First-principles data

Formula & Symmetry & Functional & 400–700 nm absorption cross section per volume of a sphere in water in the small-particle limit [μm²/μm³] & 700–1350 nm absorption cross section per volume of a sphere in water in the small-particle limit [μm²/μm³] \\
\hline
BaRh6SiSb3 & P-6m2 & r2SCAN & 14 & 4.8 \\
TaNb2Rh & P42/mmc & r2SCAN & 9.3 & 2.7 \\
InPd$_{4}$Mg & Cmmm & r2SCAN & 26 & 5.4 \\
Pd$_{2}$Mg$_{3}$Ca & P6/mmm & r2SCAN & 39 & 3.1 \\
HfMnAu4 & P4/mmm & r2SCAN & 14 & 6.8 \\
AgNi$_{2}$Y$_{6}$ & Immm & r2SCAN & 20 & 5.3 \\
Sc5NiRu4 & P4/mmm & r2SCAN & 16 & 8.6 \\
AlPd$_{12}$Sb$_{3}$ & P4/mmm & r2SCAN & 13 & 3.4 \\
ZnPtRh$_{2}$ & Cm & r2SCAN & 11 & 2.8 \\
Zr2ZnGe & P21/m & r2SCAN & 14 & 7.4 \\
InPt$_{3}$Sc$_{2}$ & P-3m1 & r2SCAN & 29 & 3.4 \\
Ga$_{2}$Ni$_{6}$Sc$_{3}$ & Im-3m & r2SCAN & 16 & 4.2 \\
Ni$_{3}$Mg$_{2}$Ge & P6$_{3}$/mmc & r2SCAN & 19 & 4.8 \\
SrRhPdAs2 & I-4m2 & r2SCAN & 25 & 7.8 \\
NpB2 & P6/mmm & r2SCAN & 14 & 4.4 \\
Al$_{2}$PdZr & Pnma & r2SCAN & 14 & 3.4 \\
Mg2Au6Sn & C2/m & r2SCAN & 16 & 3.1 \\
SnGaAu$_{2}$Ba & I-4m2 & r2SCAN & 23 & 4.9 \\
V6BC3 & P21/m & r2SCAN & 12 & 4.0 \\
ZnY$_{3}$C & Pm-3m & r2SCAN & 13 & 6.9 \\
Sn$_{4}$Cu$_{3}$NiSr$_{2}$ & P-4m2 & r2SCAN & 24 & 5.7 \\
PtTe$_{2}$ & P6$_{3}$mc & r2SCAN+rVV10 & 13 & 4.0 \\
ScYP & I4/mmm & r2SCAN & 15 & 8.5 \\
AlPdTa & I4mm & r2SCAN & 13 & 3.9 \\
CuBa$_{2}$AsP & Cmc2$_{1}$ & r2SCAN+rVV10 & 15 & 7.9 \\
Sb$_{3}$Te & Cmcm & r2SCAN+rVV10 & 6.1 & 1.5 \\
Au$_{6}$Pd & R-3m & r2SCAN & 27 & 3.3 \\
Y3BC3 & Cmcm & r2SCAN & 13 & 5.5 \\
InIr$_{6}$Zr$_{5}$ & Immm & r2SCAN & 12 & 4.3 \\
NiH & Fm-3m & r2SCAN & 30 & 6.4 \\
BaMg4 & I4/mmm & r2SCAN & 19 & 3.6 \\
Y$_{6}$GeTe$_{5}$ & C2/m & r2SCAN+rVV10 & 13 & 20 \\